## La3TaO7 (C2221, no. 20)
HSE06 results
calculated band gap: 5.15 eV
measured: La3TaO7 (orthorhombic weberite, Cmcm): band gap = 4.6 eV

## VGeSb (I4mm)
N12 results
calculated band gap: 0.00 eV

## Fe2AlSi2 (P-3m1)
OFR2 results
volume: 12.2 Å³/atom

## AsNbO4 (I41/a, no. 88)
r2SCAN results
formation energy: -1.90 eV/atom

## Ca2TlIO6 (R3, no. 146)
LAK results
remark: doubtful: it includes the strain energy of another functional's geometry
formation energy: -1.84 eV/atom

## Fr2KH3 (I4/mmm)
LDA+SOC results
elastic constant C13: 2.95 GPa
elastic constant C33: 35.92 GPa
elastic constant C44: 7.19 GPa
Poisson's ratio (Hill average): 0.193
longitudinal speed of sound in a polycrystal: 2.244 km/s
transverse speed of sound in a polycrystal: 1.384 km/s

## InAlBSb3 (P3m1)
MS2 results
remark: doubtful: it includes the strain energy of another functional's geometry
formation energy: 0.23 eV/atom

## MgScIrPb (F-43m, no. 216)
MACE-MPA-0 (machine-learned potential) results
formation energy: -0.25 eV/atom

## La2InS4Cl (C2/m, no. 12)
r2SCAN results
static dielectric constant: 20.4

## Sn3Si4C3 (R3m, no. 160), biaxially strained by +1% in the (0001) plane
HISS results
mean in-plane stress, positive in tension: 2.219 GPa

## MoIr5Al4 (P4/mmm, no. 123)
LDA results
density of states within about 0.2 eV of the Fermi level: 0.326 states/eV per atom

## CuSnBi (F-43m, no. 216)
HSE06 results
remark: doubtful: it includes the strain energy of another functional's geometry
formation energy: 0.09 eV/atom

## SrCaBi2O6 (R3, no. 146), biaxially strained by -2.25% in the (10-10) plane
r2SCAN results
remark: without LO-TO splitting
highest zone-center phonon: 631 cm-1

## SrY2P (R-3m, no. 166)
optB88-vdW results
formation energy: -0.75 eV/atom

## CdSbO2I (P21/m, no. 11)
AM05 results
hole mass (harmonic mean over directions): 0.916 m_e
shear modulus (Hill average): 14.70 GPa
Young's modulus (Hill average): 40.84 GPa
Poisson's ratio (Hill average): 0.389
longitudinal speed of sound in a polycrystal: 3.577 km/s

## Cd5HgS6 (P31m), on the lattice of Cd5HgSe6
r2SCAN results
mean distance to the nearest neighbour: 2.654 Å
mean distance from the S site to its 4 nearest neighbours: 2.660 Å

## ScGeSbTe4 (R3m, no. 160)
LDA results
volume: 28.5 Å³/atom

## SrCu2O2 (I41/amd, no. 141), biaxially strained by +1.5% in the (001) plane
PBEsol results
volume: 14.6 Å³/atom

## KTlI2 (R3m, no. 160), uniaxial ε_[11-20] = +4.5%, ε_⊥ = 0
SG4 results
calculated smallest direct gap: 2.779 eV

## CaO, biaxially strained by +1.6% in the (111) plane
r2SCAN+D3(BJ)-ATM results
energy relative to the unstrained cell: 5.349 meV/atom
mean in-plane stress, positive in tension: 3.842 GPa

## Zr2GeTiO8 (I-4, no. 82), keeping the Zr2GeSiO8 lattice
r2SCAN results
mean distance to the nearest neighbour: 1.842 Å
mean distance from the Ti site to its 4 nearest neighbours: 1.829 Å

## SrCaAgP (F-43m, no. 216)
AM05 results
formation energy: -0.60 eV/atom

## Mg4Sc4ZnNi (Cmmm, no. 65)
r2SCAN results
formation energy: -0.20 eV/atom

## MgLu3C (Pm-3m)
r2SCAN results
remark: without LO-TO splitting
highest zone-center phonon: 310 cm-1

## HfZr2RuN4 (P-6m2)
PET-MAD-S 1.6 (machine-learned potential) results
remark: without LO-TO splitting
highest zone-center phonon: 611 cm-1

## InGa3As2Sb2 (R3m, no. 160)
HISS results
volume: 26.7 Å³/atom

## β-V2O5 (P21/m, no. 11), biaxially strained by +2.4% in the (001) plane
SCAN+rVV10 results
energy relative to the unstrained cell: 10.40 meV/atom
mean in-plane stress, positive in tension: 5.934 GPa

## K2NbRuO6 (Fm-3m, no. 225)
TM results
volume: 12.3 Å³/atom

## HfPbO4 (Cmmm, no. 65)
PET-OMAD-S (machine-learned potential) results
remark: without LO-TO splitting
highest zone-center phonon: 696 cm-1

## CaSnO3 (R-3), -3% uniaxial strain along [11-20]
r2SCAN results
lowest optical phonon at the zone centre (negative if imaginary): 157.4 cm⁻¹

## MgCu2Ga (C2/m, no. 12)
r2SCAN results
volume: 13.9 Å³/atom

## IrPdO4 (Cmmm, no. 65), biaxially strained by +1.5% in the (001) plane
MS2 results
magnetic moment: 0.20 μB/atom